According to GGA-PBEsol, AlFe5Mn2 (No. 139) has a formation energy of -0.06 eV atom⁻¹.

At the r²SCAN level, Y8GaSb3Te4 (R-3m) shows a formation energy of -1.46 eV atom⁻¹.

At the AM05 level, Ag2AsOF5 (Imm2) shows a formation energy of -1.32 eV atom⁻¹.

According to RPA@r2SCAN, Al2ZnLaSi (No. 107) has a formation energy of -0.43 eV atom⁻¹.

At the OFR2 level, Cu8Pt (No. 139) (remark: doubtful: it includes the strain energy of another functional's geometry) shows a formation energy of -0.06 eV atom⁻¹.

At the GGA-PBEsol level, TaAsTe (No. 71) shows a formation energy of -0.38 eV atom⁻¹.

At the PET-OMAD-S (machine-learned potential) level, InNb8 (No. 139) shows a formation energy of 0.03 eV atom⁻¹.

According to rVV10, C6H6BIO2 (P-1) has a formation energy of -0.50 eV atom⁻¹.

According to AM05, SnNi2La2SiAs2 (No. 99) has a formation energy of -0.83 eV atom⁻¹.

At the PET-OMat-S (machine-learned potential) level, Sr2ScInTe4 (P2/m) shows a formation energy of -1.22 eV atom⁻¹.

At the SevenNet-l3i5 (machine-learned potential) level, AuNi4Hf (No. 216) shows a formation energy of -0.43 eV atom⁻¹.

At the r2SCAN+D3(BJ)-ATM level, Ti4N2O5 (No. 108) shows a formation energy of -2.75 eV atom⁻¹.

At the GGA-PBEsol level, NbSi6C3Ge4 (No. 160) shows a formation energy of 0.31 eV atom⁻¹.

According to r²SCAN, Ga2PSb (P3m1) (P3m1 order with 12% unlike pairs) has a formation energy of -0.28 eV atom⁻¹.

According to r²SCAN, Ti5TaPt6 (Cmmm) has a formation energy of -0.92 eV atom⁻¹.

According to GGA-PBEsol, Nb2LiNaTe4 (No. 164) has a formation energy of -0.67 eV atom⁻¹.

According to HSE, Hg2LiMg3 (No. 123) (remark: doubtful: it includes the strain energy of another functional's geometry) has a formation energy of -0.23 eV atom⁻¹.

According to r2SCAN+rVV10, C6H18Si2S (No. 15) has a formation energy of -0.29 eV atom⁻¹.

At the GGA-PBEsol level, ordered In0.6Al0.4P (No. 12) shows a formation energy of -0.14 eV atom⁻¹.

At the TPSS level, ordered Ta0.5Nb0.5Te4 (No. 89) (remark: doubtful: it includes the strain energy of another functional's geometry) shows a formation energy of -0.30 eV atom⁻¹.

According to RPA@r2SCAN, Sr2PI (No. 166) has a formation energy of -1.72 eV atom⁻¹.

At the r2SCAN+SOC level, ZnPd2Ag (No. 225) (initial space group I4/mmm) shows a formation energy of -0.32 eV atom⁻¹.

At the MS0 level, Zn5SnS5Se (Pm) (remark: doubtful: it includes the strain energy of another functional's geometry) shows a formation energy of -0.64 eV atom⁻¹.

According to r²SCAN, LiPdSr2As2 (No. 51) (remark: doubtful: it includes the strain energy of another functional's geometry) has a formation energy of -1.09 eV atom⁻¹.

According to MACE-MPA-0 (machine-learned potential), NiCoRuTa (No. 47) has a formation energy of -0.27 eV atom⁻¹.

At the GGA-PBEsol level, Bi2TaYO8 (No. 44) shows a formation energy of -2.12 eV atom⁻¹.

At the SevenNet-0+D3(BJ) (machine-learned potential) level, CdNaCO3F (No. 187) shows a formation energy of -1.74 eV atom⁻¹.

At the DFT-LDA level, Cd6Se4TeS (No. 21) shows a formation energy of -0.47 eV atom⁻¹.

According to vdW-DF2, HfZr2S2Se4 (P3m1) has a formation energy of -1.51 eV atom⁻¹.

At the r²SCAN level, paramelaconite (Cu4O3) (remark: doubtful: two programs disagree under PBEsol) shows a formation energy of -0.66 eV atom⁻¹.

According to r²SCAN, Fe2CrMn5Mo4 (No. 12) (remark: doubtful: a missing or small moment may come from starting with too little spin, or none) has a formation energy of 0.28 eV atom⁻¹.

According to rev-vdW-DF2, SnNb2Te6 (No. 12) has a formation energy of -0.23 eV atom⁻¹.